Formula & Symmetry & Case & Theory & Remark & Surface energy [J/m^2] \\
\hline
(1 0 1) BaLa$_2$Zn$_3$ surface & P4/mmm & 14.3 Å film & DFT (PBEsol) & - & 0.92 \\
(1 0 0) HgP$_2$ surface & Pna2$_1$ & 14.7 Å film & HISS & doubtful: it includes the strain energy of another functional's geometry & 0.40 \\
(11-20) HfZrSbAs surface & P-3m1 & 9.7 Å film & PET-MAD-S 1.6 (machine-learned potential) & - & 1.49 \\
(11-20) Ta$_2$RuNiSi$_2$ surface & R3m & 6.1 Å film & hybrid DFT (HSE06) & doubtful: it includes the strain energy of another functional's geometry & 2.71 \\
(0 0 1) Ca$_8$Y surface & I4/mmm & 8.2 Å film & hybrid DFT (HSE06) & doubtful: it includes the strain energy of another functional's geometry & 0.50 \\
(1 1 0) GdHg surface & Pm-3m & 15.7 Å film & hybrid DFT (HSE06) & doubtful: it includes the strain energy of another functional's geometry & 0.91 \\
(1 1 0) Pt$_4$Ni$_5$ surface & C2/m & 6.7 Å film & DFT (r2SCAN) & - & 2.26 \\
Ta4FeCo & I422 & (100) surface, 12.1 Å film & SevenNet-0 (machine-learned potential) & - & 2.83 \\
(1 1 0) SrMgLaIn surface & P4mm & 11.1 Å film & DFT (PBEsol) & - & 0.68 \\
(1 0 0) Ag$_2$GeS$_3$ surface & Imm2 & 7.6 Å film & DFT (PBEsol) & - & 0.25 \\
InAl4As2Sb3 & Cm & (010) surface, 4.3 Å film & DFT (r2SCAN) & - & 0.51 \\
(1 0 0) InGaSb$_2$ surface & Pmn2$_1$ & 11.1 Å film & r2SCAN+SOC & doubtful: it includes the strain energy of another functional's geometry & 0.51 \\
(1 1 0) BaSrPdAg surface & F-43m & 16.2 Å film & DFT (PBEsol) & - & 0.49 \\
(11-20) WMo$_3$Ru$_4$ surface & P-6m2 & 4.1 Å film & PET-OMAD-S (machine-learned potential) & - & 2.89 \\
(1 0 0) Ag$_7$Al surface & I4/mmm & 8.1 Å film & DFT (PBEsol) & - & 1.16 \\
SrAuSbSe3 & P21/m & (010) surface, 4.0 Å film & HISS & doubtful: it includes the strain energy of another functional's geometry & 0.25 \\
(0 0 1) BaNi$_3$Ga$_2$ surface & P-1 & 13.9 Å film & SevenNet-l3i5 (machine-learned potential) & doubtful & 0.43 \\
(1 0 0) In$_4$SbTe$_3$ surface & I4/mmm & 6.1 Å film & hybrid DFT (HSE06) & doubtful: it includes the strain energy of another functional's geometry & 0.13 \\
(10-10) Pt$_3$SeTe$_5$ surface & P31m & 18.1 Å film & DFT (r2SCAN) & - & 0.80 \\
(0 0 1) Ag$_2$Al surface & C2/c & 11.5 Å film & DFT (r2SCAN) & - & 0.88 \\
(10-10) TaCo surface & P6$_3$/mmc & 8.6 Å film & EAM (force field) & - & 2.03 \\
(1 0 0) Ta$_2$Ru$_5$As surface & Pbam & 5.4 Å film & PET-MAD-S 1.6 (machine-learned potential) & - & 2.70 \\
(11-20) TlCdSbCl$_6$ surface & P312 & 13.7 Å film & PET-OMat-S (machine-learned potential) & - & 0.10 \\
(0 0 1) IrNi$_2$ surface & I4/mmm & 20.6 Å film & PET-OMAD-S (machine-learned potential) & - & 2.27 \\